porous organosilicate glass (SiCOH) with a CH3:Si ratio of 2:3 (Si27C18O45H54 model), reaction Si-O + H2S → Si-SH + H-O of one molecule with one Si-O bond, one bond selected for low ETS, r = 1.63 Å, θ(Si–O–Si) = 144°, nearest neighbors of attacked Si: 3 O and 1 C, of leaving O: 2 Si; transition-state theory on r²SCAN+rVV10 (remark: not checked against measurements; the glass is a bond-switching model; rough, as the saddle's unstable mode wasn't resolved; no tunnelling or back reaction); log10 of the pre-exponential factor in s⁻¹ at 25 °C, including the zero-point contribution: 10.7; log10(k/s⁻¹) at 400 °C, with the molecule already next to the bond: -1.9; base-10 logarithm of the per-bond reaction rate in s⁻¹ under equilibrium with the gas phase (p = 1 bar, T = 400 °C): -7.1; log10 of the pre-exponential factor in s⁻¹ at 400 °C, including the zero-point contribution: 10.8; log10(k/s⁻¹) at 900 °C, with the molecule already next to the bond: 3.5; base-10 logarithm of the per-bond reaction rate in s⁻¹ under equilibrium with the gas phase (p = 1 bar, T = 900 °C): -2.0